HSE predicts that rhombohedral In2Ga4AlP7 in R3m, rhombohedral has a cell parameter a of 3.950 Å, a lattice constant c of 67.94 Å, a calculated density of 4.083 g/cm3, a mean nearest-neighbour distance of 2.386 Å, a shortest bond length from P to its first coordination sphere of 2.357 Å and a maximum first-shell bond length around phosphorus of 2.551 Å.
PET-OMat-S (machine-learned potential) predicts that hexagonal HfZnGa in P6_3/mmc, hexagonal (remark: without LO-TO splitting) has a highest-frequency Γ mode without LO–TO splitting of 240 cm^-1.
vdW-DF-C09 predicts that tetragonal Ir3Si in I4/mcm, tetragonal ((001) in-plane biaxial strain of +1.5%) has a density of states within about 0.2 eV of the Fermi energy of 0.685 states/eV per atom.
HSE predicts that cubic Cd6Si2NF in Fm-3m, cubic has a density of states within about 0.2 eV of the Fermi energy of 0.250 states/eV per atom.
HSE06+D3 gives orthorhombic AsNS2Cl6 in Immm, orthorhombic a V/N of 25.9 Å3/atom.
GGA-PBEsol gives V2Pd3Pt3 in Fmmm a bulk elastic modulus of 244 GPa.
r²SCAN predicts that Rb2FeBr5 in I4mm (remark: not the ground state) has a calculated density of 3.552 g/cm3, a mean nearest-neighbour distance of 2.748 Å, a cell parameter a of 7.814 Å, a lattice constant c of 9.589 Å and an average Fe-site bond length (5 nearest neighbors) of 2.474 Å.
HSE03 predicts that orthorhombic CuMoO4 in Cmcm, orthorhombic has a calculated electronic band gap of 3.17 eV.
AM05 predicts that Ba2BiTaO6 in C2/m has an energy per atom referenced to the Pmm2 structure of -115.3 meV per atom.
HSE predicts that anticotunnite Li2O (at a pressure of 8 GPa) has a calculated Eg^dir of 8.398 eV and a directionally averaged hole effective mass (harmonic mean) of 1.420 mₑ.
GGA-PBEsol predicts that monoclinic Pb3Sn2Se2Te3 in C2/m, monoclinic has a V/N of 30.4 Å3/atom.
AM05 gives NaBiTi2O6 in C2/m a ΔEf of -2.52 eV atom⁻¹.